DFT results

crystal  symmetry  case  functional  remark  result
Si4TaW  P4/mmm  (103) facet  r2SCAN meta-GGA  -  work function 4.36 eV
Ba4OZn  C2/m  -  r2SCAN meta-GGA  -  volume 41.3 Å³ per atom
BaGeO6Te  P312  ion: O, by: vacancy, directions: 1  r²SCAN (on a learned potential's structures, which DFT didn't relax again where its forces were small, with any size correction from that potential's own relaxations)  -  migration barrier for O by vacancies along the easiest path 1.41 eV
CS2  Cmce  (100) facet  r²SCAN+rVV10  -  surface energy 0.10 J/m²
Ag8CrS8Sb7  P1  -  r²SCAN+rVV10  -  volume 24.1 Å³ per atom
CaN32Nb31  Pm-3m  (100) facet  r2SCAN meta-GGA  perhaps lowered by a distortion  surface energy 1.15 J/m²
ordered Hf0.75Zr0.25O2  P1  (1-11) facet  r²SCAN+rVV10  -  surface energy 1.66 J/m²
As4GeSe7  P-3m1  Ir_Ge center  a hydrogen-like model (on r²SCAN+rVV10's band mass)  a hydrogen-like estimate  defect's donor level, below the conduction-band bottom 0.00 eV; defect's deepest level, from the nearer band edge 0.00 eV